Simulation summary

Q: What does HSE06 give for a Sn_Al center (site 1 of 4) in GaAl2AsSb2 (P3m1) (sublattice concentration 1/16) (remark: doubtful: it includes the strain energy of another functional's geometry)?
A: The substitution energy E_sub is 1.33 eV.